formula & case & functional & remark & result \\
\hline
C5H5 adsorbed on Ir(211) & 1.82 nm² cell & rev-vdW-DF2 & - & work function (2.2 per nm²) 3.96 eV; mean Bader charge per adsorbate (2.2 per nm²) -0.19 e; work function (2.7 per nm²) 3.82 eV; mean Bader charge per adsorbate (2.7 per nm²) -0.25 e; work function (3.3 per nm²) 3.64 eV; mean Bader charge per adsorbate (3.3 per nm²) -0.30 e \\
4H-SiC(0001), with one H on each top Si atom, after adsorbing 4.1 H per nm² & reaction H(g) → H(surface), 0.98 nm² cell & rev-vdW-DF2//r2SCAN+rVV10 & r2SCAN+rVV10 missed its lab check on metals; a rebuilt layer, which a real surface needn't reach; on the hexagonally stacked one of this polytype's two terraces & mean reaction energy (from zero up to this coverage) -1.98 eV \\
Ge(100) slab with Cl surface coverage of 3.1 atoms per square nanometre, built from the bare p(2×2) surface with buckled dimers & removal of one surface atom as GeCl(g), 1.28 nm² cell & HSE06//r2SCAN+rVV10 & not checked against measurements; an upper bound & removal energy (at the easiest site found, with any ligands taken from the surface) 4.41 eV \\
Si(100)-(2×1), with one F on each dimer atom & etch step (*Si)SiF3 + *Ge-F → *Si + *Ge + SiF4(g) (SiF4 leaving, with a neighbour's F; once the site has reacted with 2 F2; Ge in place of one of the site's Si neighbours), 1.18 nm² cell & RPBE//r2SCAN+rVV10 & r2SCAN+rVV10 missed its lab check on desorption & reaction energy (to the separated products) -1.22 eV; desorption energy of the gaseous product -0.26 eV \\